Q: What does HSE06+D3 give for corundum-type Mg4Ta2O9 [P-3c1]?
A: The frequency of the highest optical mode at Γ with LO–TO splitting is 847 cm⁻¹.